Calculated properties

[HSE06-D3(BJ)//r²SCAN+rVV10] amorphous Ta₂O₅ at an OH density of 4.7 per nm² on which Ru(cymene)(chd) has bound as O-Ru(cymene)(chd·H)* by taking H from a surface O-H*, reaction Ru(cymene)(chd·H)* + H2 → RuH(cymene)* + chd·H2, 1.27 nm² supercell (remark: not checked against measurements; a higher saddle may lie on the way; a lower path may exist; one patch of a glass that a learned potential made; other bonds change too; the saddle may be that of another motion; the slab has a lower form): reaction barrier from the adsorbed state = 1.06 eV, transition-state energy relative to the separated reactants = 0.91 eV, greatest barrier out of a local minimum on the reaction path = 1.39 eV
[transition-state theory on rev-vdW-DF2//r²SCAN+rVV10] clean W(110), HfCl4 adsorbed on a full inhibitor layer of butylsilane (bound by SiH3(nBu) → SiC4H11* + ½ H2; 4.7 per nm²), less one molecule per cell,, lateral cell area 1.48 nm², under 10 Pa of gas (remark: not checked against measurements; the reference layer relaxed to a lower form; with estimated vibrations): log₁₀ of the equilibrium fractional surface coverage of the undissociated molecule at 250 °C, reactions excluded = -8.0
[optB88-vdW//r²SCAN+rVV10] amorphous Al2O3 with 7.2 OH per nm², MoOF4 adsorbed on a full inhibitor layer of acetic acid (bound by AcOH + OH* → C2H3O2* + H2O; 5.4 per nm²), 1.11 nm² cell (remark: not checked against measurements; one patch of a glass that a learned potential made; the reference layer relaxed to a lower form; the slab has a lower form): molecular adsorption energy (negative if bound) = -1.14 eV
[r²SCAN+rVV10] clean Ru(0001), reaction Ru(tmm)(CO)3 → C7H5O3Ru* + H* (by C-H scission; Ru(tmm)(CO)3 = tricarbonyl(trimethylenemethane)ruthenium) at a full inhibitor layer of (dimethylamino)dimethyl(octyl)silane (bound by SiMe2(nOct)(NMe2) → SiC12H28N* + ½ H2; 1.9 per nm²), 1.57 nm² supercell (remark: not checked against measurements; an unconfirmed saddle): transition-state energy relative to the separated reactants = -0.11 eV, reaction barrier from the adsorbed state = 0.89 eV, ΔE‡ shift of the TS level by the inhibitor (inhibited − uninhibited, best site on each) = 3.52 eV
[transition-state theory on HSE06-D3(BJ)//r²SCAN+rVV10] OH-terminated amorphous SiO₂ (4.1 OH nm⁻²), MoCl5 adsorbed on a full inhibitor layer of octylphosphonic acid (bound by OctPO3H2 + OH* → PC8H18O3* + H2O; 4.1 per nm²), less one molecule per cell,, 1.45 nm² supercell (remark: not checked against measurements; one patch of a glass that a learned potential made; the reference layer relaxed to a lower form; the slab has a lower form; with estimated vibrations): Arrhenius activation energy E_a,des for desorption of the intact molecule, T = 400 °C = 0.73 eV, log10 of the rate constant for non-dissociative desorption in s⁻¹ at 250 °C = 9.5, log10 of the rate constant for non-dissociative desorption in s⁻¹ at 400 °C = 11.1, log10 of the rate constant for non-dissociative desorption in s⁻¹ at 550 °C = 12.1
[transition-state theory on rev-vdW-DF2//r²SCAN+rVV10] Si₀.₅Ge₀.₅(100) surface with each dimer's Si bearing OH and its Ge bearing H, on alternate sides of the dimer row, reaction O-H* + MoO2Cl2 → O-MoO2Cl* + HCl, lateral cell area 1.22 nm², under 10 Pa of gas (remark: this method missed its lab check on sticking probabilities; a lower, reacted state exists; one random arrangement of the alloy): log10 of the net rate per site in s⁻¹ at 150 °C, ignoring competing reactions = 1.9, log10 of the net rate per site in s⁻¹ at 250 °C, ignoring competing reactions = 1.3, log10 of the net rate per site in s⁻¹ at 350 °C, ignoring competing reactions = 0.9, log10 of the net rate per site in s⁻¹ at 450 °C, ignoring competing reactions = 0.7
[transition-state theory on rev-vdW-DF2//r²SCAN+rVV10] clean Cu(100), reaction Ru(EtCp)2 → C14H17Ru* + H* (by C-H scission; Ru(EtCp)2 = bis(ethylcyclopentadienyl)ruthenium) at a full inhibitor layer of butanethiol (bound by BuSH → C4H9S* + ½ H2; 5.9 per nm²), lateral cell area 1.01 nm², under 10 Pa of gas (remark: not checked against measurements; a surface atom is drawn up, over an unknown barrier; crowded by its periodic images; from a constrained structure, not a true saddle; its electronic state is in doubt; with estimated vibrations): Arrhenius activation energy of the surface reaction starting from the adsorbed state at 250 °C = 4.23 eV, log10(k/s⁻¹) from the adsorbed state at 250 °C = -27.1
[transition-state theory on HSE06-D3(BJ)//r²SCAN+rVV10] Co native oxide surface model: wurtzite CoO(0001), 5.7 OH/nm², all bridging, reaction C3H9OSi* + H* → C3H10OSi at a full inhibitor layer of (dimethylamino)trimethylsilane (bound by SiMe3(NMe2) + H* → SiC3H9* + C2H7N; 2.8 per nm²), 1.40 nm² supercell (remark: r2SCAN+rVV10 missed its lab check on layers' densities and losses; the saddle may be that of another motion): log10 of the net rate per site in s⁻¹ at 150 °C, ignoring competing reactions = -15.0, log10 of the net rate per site in s⁻¹ at 250 °C, ignoring competing reactions = -8.6, log10 of the net rate per site in s⁻¹ at 350 °C, ignoring competing reactions = -4.3, log10 of the net rate per site in s⁻¹ at 450 °C, ignoring competing reactions = -1.2
[transition-state theory on HSE06-D3(BJ)//r²SCAN+rVV10] amorphous MoO3 with 4.1 OH per nm² (a model of molybdenum's native oxide), reaction Ru(tmm)(CO)3 → Ru(tmm)(CO)2* + CO (Ru(tmm)(CO)3 = tricarbonyl(trimethylenemethane)ruthenium) at a full inhibitor layer of 3-hexyne (bound by hexyne + H* → C6H11*; 2.7 per nm²), less one molecule per cell,, 1.46 nm² cell, gas at 10 Pa (remark: not checked against measurements; an unconfirmed saddle; one patch of a glass that a learned potential made; with estimated vibrations): decadic logarithm of the reverse reaction rate constant, k in s⁻¹, at 250 °C = 10.7, log10 of the reactive sticking probability at 250 °C = -16.4
[rev-vdW-DF2//r²SCAN+rVV10] amorphous Si₃N₄ film surface with NH₂ and NH site densities of 4.3 and 4.3 nm⁻², respectively, reaction N-H* + MoCp2H2 → N-MoH(C5H5)2* + H2 (MoCp2H2 = bis(cyclopentadienyl)dihydridomolybdenum) at a full inhibitor layer of acetic acid (bound by AcOH + NH2* → C2H3O2* + NH3; 4.3 per nm²), 1.16 nm² supercell (remark: not checked against measurements; its edge-sharing tetrahedra may be unusually reactive; one patch of a glass that a learned potential made; the slab has a lower form): E(adsorbed products) − E(separated reactants) = 1.15 eV
[transition-state theory on rev-vdW-DF2//r²SCAN+rVV10] pristine TiN(100), reaction TiI4 → TiI3* + I* at a full inhibitor layer of aniline (bound by aniline → C6H6N* + ½ H2; 4.5 per nm²), lateral cell area 1.78 nm², under 10 Pa of gas (remark: not checked against measurements; an unconfirmed saddle; the product can fall back, so it assumes a further step that takes 1 s; with estimated vibrations): log10 of the net rate per site in s⁻¹ at 250 °C, ignoring competing reactions = -22.9, log10 of the net rate per site in s⁻¹ at 400 °C, ignoring competing reactions = -20.8, log10 of the net rate per site in s⁻¹ at 550 °C, ignoring competing reactions = -19.5
[transition-state theory on ωB97M-V//r²SCAN+rVV10] OH-terminated amorphous HfO₂ (6.7 OH nm⁻²), tetrakis(dimethylamido)hafnium adsorbed on a full inhibitor layer of (dimethylamino)dimethyl(3,3,3-trifluoropropyl)silane (bound by SiMe2(C2H4CF3)(NMe2) + H* → SiC5H10F3* + C2H7N; 1.7 per nm²), lateral cell area 1.19 nm², under 10 Pa of gas (remark: not checked against measurements; one patch of a glass that a learned potential made; with estimated vibrations): log₁₀ of the equilibrium fractional surface coverage of the undissociated molecule at 250 °C, reactions excluded = -7.4
[transition-state theory on optB88-vdW//r²SCAN+rVV10] Si(110):H with one Si–H bond per top-layer atom, tetrakis(ethylmethylamido)hafnium adsorbed, lateral cell area 1.25 nm², under 10 Pa of gas (remark: not checked against measurements; crowded by its periodic images): log₁₀ of the equilibrium fractional surface coverage of the undissociated molecule at 250 °C, reactions excluded = -5.8
[r²SCAN+rVV10] clean Mo(110), reaction C5H9O* + H2 → C5H10O + H* at a full inhibitor layer of pivalic acid (bound by tBuCOOH → C5H9O* + O* + ½ H2; 2.6 per nm²), 1.54 nm² supercell: lower bound on the saddle-point imaginary frequency = 773 cm⁻¹, zero-point energy of the transition state less that of the separated reactants = 0.07 eV
[transition-state theory on optB88-vdW//r²SCAN+rVV10] distorted cubic TaN(100), bare, reaction Hf(NMe2)4 → C8H23HfN4* + H* (by C-H scission, on the surface's metal atoms; Hf(NMe2)4 = tetrakis(dimethylamido)hafnium) at a full inhibitor layer of aniline (bound by aniline → C6H6N* + ½ H2; 3.9 per nm²), less one molecule per cell,, lateral cell area 1.54 nm², under 10 Pa of gas (remark: not checked against measurements; from a constrained structure, not a true saddle; its electronic state is in doubt; the ideal slab's distortion is peculiar to this cell; with estimated vibrations): log10 of the net rate per site in s⁻¹ at 150 °C, ignoring competing reactions = -8.7, log10 of the net rate per site in s⁻¹ at 250 °C, ignoring competing reactions = -8.7, log10 of the net rate per site in s⁻¹ at 350 °C, ignoring competing reactions = -8.7
[transition-state theory on rev-vdW-DF2//r²SCAN+rVV10] pristine TiC(100), reaction [C4H9S]* + Hf(NMe2)4 → NMe2* + [C4H9S]Hf(NMe2)3 (Hf(NMe2)4 = tetrakis(dimethylamido)hafnium) at a full inhibitor layer of butanethiol (bound by BuSH → C4H9S* + H*; 2.5 per nm²), less one molecule per cell,, lateral cell area 1.21 nm², under 10 Pa of gas (remark: not checked against measurements; crowded by its periodic images; from a constrained structure, not a true saddle; with estimated vibrations): Arrhenius activation energy of the surface reaction starting from the adsorbed state at 250 °C = 1.47 eV, log10(k/s⁻¹) from the adsorbed state at 250 °C = -1.0
[r²SCAN+rVV10] pristine NiAl(110), reaction Ru(dmbd)(CO)3 → C9H9O3Ru* + H* (by C-H scission; Ru(dmbd)(CO)3 = tricarbonyl(2,3-dimethylbutadiene)ruthenium), 0.92 nm² supercell (remark: other bonds change too): C–H separation at the saddle point for the bond that breaks = 1.66 Å, lower bound on the saddle-point imaginary frequency = 1133 cm⁻¹
[transition-state theory on r²SCAN+rVV10] Ge(100)-(2×1), with one H on each dimer atom, reaction Ge-H* + B2H6 → Ge-B2H5* + H2, 1.28 nm² cell, gas at 10 Pa (remark: this method missed its lab check on sticking probabilities; a higher saddle may lie on the way; other bonds change too; the saddle may be that of another motion): Arrhenius activation energy of the surface reaction starting from the adsorbed state at 250 °C = 1.24 eV, log10(A / s⁻¹) for the reaction from the adsorbed state at 250 °C = 11.7, log10(k/s⁻¹) from the adsorbed state at 250 °C = -0.2, decadic logarithm of the reverse reaction rate constant, k in s⁻¹, at 250 °C = -1.6, log10 of the reactive sticking probability at 250 °C = -13.7
[r²SCAN+rVV10] a-TiO₂ surface (4.1 OH·nm⁻²) after conversion of Mo(C₆H₆)₂ to Mo(C₆H₆)* with C₆H₆ evolution, reaction Mo(C6H6)* + H2 → Mo(H2)* + C6H6 (with the co-reactant's H-H bond parted), 1.46 nm² supercell (remark: not checked against measurements; one patch of a glass that a learned potential made; the precursor's own reaction is doubtful): ΔE, separated reactants → separated products = 1.26 eV